Formula, Symmetry, Theory, Largest acousto-optic figure of merit for longitudinal sound [10⁻¹⁵ s³/kg], Largest Brillouin figure n⁷p²/ρv [10⁻⁹ m² s/kg], Change of the mean refractive index with pressure [10⁻³ per GPa], Largest stress-optic coefficient [per TPa]
distorted-rutile niobium dioxide, I41/a, r2SCAN+rVV10, 189.94, 8059.8, 8.39, 63.7
rhombohedral ordered In0.75Ga0.25S, R3m, r2SCAN+rVV10, 712.57, 1562, 58.00, 92.48